Within r2SCAN molecular dynamics, the recoil ejection of MoO from the surface of monolayer of MoS2, then modified (S replaced by O: 0.7 per nm²) (kick along the outward normal to the group MoO as a whole with ligands that it shared with its neighbours, which has 5 Mo-S and 2 O-Mo bonds to the surface and whose Mo lies 1.63 Å below the highest atom, 1.40 nm² cell at 0 K, one trajectory after a recoil of 19.47 eV) is found to have a z(9.29 fs) − z(0) for MoO of 0.520 angstrom, a z(20.53 fs) − z(0) for MoO of 1.03 angstrom, a z(34.41 fs) − z(0) for MoO of 1.51 angstrom, a z(49.85 fs) − z(0) for MoO of 2.02 angstrom, a z(65.53 fs) − z(0) for MoO of 2.53 angstrom and a z(81.44 fs) − z(0) for MoO of 3.02 angstrom.